Ba₂BiO₁₁V₃ (P2₁/c) / r2SCAN / bulk modulus 57 GPa